When ordered PbS0.6Se0.2Te0.2 in Imm2, No. 44 is calculated with HISS+SOC (remark: doubtful: the gap is so narrow that the bands may be inverted), the mean electron mass is 0.07 m_e.
When Pb3SSeTe in P21/m, No. 11 is calculated with WC, the mean electron mass is 0.15 m_e.
We ran DFT (PBEsol) on ordered MgS0.6Se0.4 in Immm, No. 71 (remark: doubtful) and found that its mean electron mass is 0.32 m_e.
We ran DFT (PBEsol) on a sheet of In2Ga2S3Se and found that its mean electron mass is 0.21 m_e.
We ran HSEsol on beryllium zinc sulfide (BeZnS2) in Pmc21, No. 26 and found that its mean electron mass is 0.41 m_e.
When yttrium lutetium sulfide (YLuS3) in Cmcm, No. 63 is calculated with r2SCAN meta-GGA, the mean electron mass is 0.56 m_e.
When a nanosheet of radium gallium bromide (RaGa2Br6) in R3, No. 146 (1 layer) is calculated with HSE06+D3(BJ), the mean electron mass is 0.94 m_e.
When MnSn2O2Cl2 in C2/m is calculated with rVV10 (remark: not the ground state), the mean electron mass is 0.41 m_e.
We ran DFT-LDA on ordered RbNa0.5Li0.5CuAs in Pm, No. 6 and found that its mean electron mass is 0.22 m_e.
When a nanosheet of HgTeCl in P-1, No. 2 (4 layers) is calculated with r2SCAN+D3(BJ)+SOC, the mean electron mass is 0.21 m_e.
When rubidium potassium thorium selenide (Rb3KThSe4) in P1, No. 1 is calculated with r2SCAN meta-GGA, the mean electron mass is 0.53 m_e.
When Zn3BPO7 in Cm, No. 8 is calculated with DFT (PBEsol), the mean electron mass is 0.43 m_e.
We ran rVV10 on a sheet of SrH2S2 in P-3m1 (2 layers) (remark: doubtful: two programs disagree under rVV10) and found that its mean electron mass is 0.38 m_e.
We ran HLE17 on K4Mg4As2BiSb in I4mm, No. 107 and found that its mean electron mass is 0.20 m_e.
When MgCd3S2Se2 in R3m is calculated with AM05, the mean electron mass is 0.12 m_e.
When ordered In0.75Ga0.25P0.75Sb0.25 in Amm2, No. 38 is calculated with mBEEF, the mean electron mass is 0.06 m_e.